{"compound": "reaction MoH2Cp2* → MoH2(cyclo[CCHCHCHCH])(Cp)* + H* on Mo(321) precovered with 6.6 CO per nm²", "system": "surface cell area 1.67 nm²", "method": "harmonic transition-state theory on optB88-vdW//rev-vdW-DF2", "remark": "the same calculation in rev-vdW-DF2 missed its lab check on clean surfaces' barriers; an adsorbate's ring lies on the surface, and has nearly left its metal; the barrier may be too low, as DFT didn't follow the whole path; DFT didn't follow the whole path; may be too fast, as any rise to the separated fragments isn't counted", "log10 of the forward rate constant in s⁻¹ at 200 °C": 5.9, "log10 of the forward rate constant in s⁻¹ at 300 °C": 7.2, "log10 of the forward rate constant in s⁻¹ at 400 °C": 8.0}
{"compound": "Si-O hydrolysis step in acidic wet etching of SiO2 (modeled by the Si(OH)F2-OSiH3 cluster) with aqueous H3O⁺", "system": "2 extra explicit H2O, [etchant] = 1 M, associative pathway", "method": "ωB97M-V/SMD//B3LYP-D4", "remark": "this method missed its lab check; probably too high, as the hydronium must stay beside the bond", "electronic energy of adduct INT3 minus the sum of the electronic energies of the isolated reactants [kJ/mol]": -2.7, "electronic energy of the fourth transition state (Si–O bond breaking) with respect to the isolated reactants [kJ/mol]": 5.2, "electronic energy of the exit-channel complex relative to the separated-reactant asymptote [kJ/mol]": -7.9}
{"compound": "amorphous GeS2", "system": "reaction S-S + HCl → S-Cl + H-S of one molecule with one S-S bond, at one 2.06 Å bond picked as typical, with the attacked S bonded to 1 S and 1 Ge, and the leaving S to 1 S and 1 Ge at an angle of 95° to the bond", "method": "r2SCAN on r2SCAN+rVV10 geometries", "remark": "not checked against measurements; a learned potential made the glass", "reactant complex energy with respect to the isolated molecule and the empty glass [eV]": 0.12}
{"compound": "non-polar orthorhombic (Pbcn) HfO2 with La on 6.25% of the cation sites and compensating vacancies on 1.56% of the O sites", "system": "clamped to the polar phase's (001) plane at -1% biaxial strain, in its own lowest orientation, one quasi-random Hf30La2O63 cell", "method": "r²SCAN", "remark": "not checked against measurements", "shortest cell edge in the pseudocubic setting [Å]": 5.006, "b_pc (a_pc ≤ b_pc ≤ c_pc) [Å]": 5.228, "maximum pseudocubic lattice parameter [Å]": 5.693}
{"compound": "TS for inward diffusion of N into the stepped Rh(211) surface", "system": "1.4 nitrogen atoms nm⁻², on the path linking the energetically preferred shallow (≤ 2.15 Å) and deeper (2.15–4.3 Å) subsurface positions", "method": "rev-vdW-DF2", "perpendicular height of nitrogen measured from the outermost atoms of the clean surface [Å]": -3.26, "shortest N–Rh distance [Å]": 1.83, "N Bader charge [e]": -0.76}
{"compound": "the gas-phase protolysis Ga(CH3O)2F + CH3OH → Ga(CH3O)3 + HF", "method": "collision-limit rate theory on CCSD(T)//ωB97X-D3(BJ)", "remark": "the same calculation in ωB97M-V missed its lab check on rates; no saddle was found, and the real rate may be far lower", "log10 of an upper bound on the high-pressure-limit rate coefficient in cm³ molecule⁻¹ s⁻¹ at 100 °C": -13.2, "log10 of an upper bound on the high-pressure-limit rate coefficient in cm³ molecule⁻¹ s⁻¹ at 200 °C": -12.6, "log10 of an upper bound on the high-pressure-limit rate coefficient in cm³ molecule⁻¹ s⁻¹ at 300 °C": -12.2, "log10 of an upper bound on the high-pressure-limit rate coefficient in cm³ molecule⁻¹ s⁻¹ at 400 °C": -11.9}
{"compound": "SiH3SiH2SiH2_ad on the Si termination of tetragonal WSi2(112) already bearing Br adatoms at an areal density of 6.4 nm⁻²", "system": "surface cell area 1.24 nm²", "method": "r2SCAN+rVV10//rev-vdW-DF2", "remark": "the same calculation in rev-vdW-DF2 missed its lab check on clean surfaces; the surface itself rearranges; the layer rearranges into a lower form than its reference", "formation energy referenced to gas-phase SiH4 and H2 [eV]": 0.33, "change in adsorbate binding energy from the clean surface (positive = weakened, negative = strengthened) [eV]": 1.44}
{"compound": "monoclinic HfO2", "space_group": "P21/c", "system": "Ta on Hf's site next to Zr on Hf's site, charge 0, spin 1/2, about C1 symmetry, nucleus: Hf with 7 O at 2.04 to 2.25 Å, 3.42 Å from the atom with the most spin", "method": "r2SCAN on HSE06 geometries", "Voronoi atomic spin population ρ [electrons]": 0.011}